Simulation summary

formula, case, functional, remark, result
adsorbate-free Rh(111), "Ti atom (bonded to 4 I, and to 4 Rh of the surface) of intact adsorbed TiI4, coverage = 1.01/nm2", RPBE ΔSCF on r2SCAN+rVV10 geometries, "its lab check passed, but had no case like this; partly dissociated, with a bond stretched by over 18%; its calibration, in a metal, may not carry over; at best metastable, as a reacted form is lower; less sure for a transition metal in a compound", "core-level Ti 2p3/2 binding energy (from the Fermi level, calibrated to one measured line) 454.43 eV"
gas-phase reaction between RhH(CO)4 and atomic F yielding Rh(CO)4 and HF by abstraction, -, ωB97X-D3(BJ), -, Rh-H distance (reacting bond in the first reactant) 1.58 Å; Rh-H Mayer bond order (reacting bond in the first reactant) 0.78; Hirshfeld charge on the Rh in the first reactant 0.16 e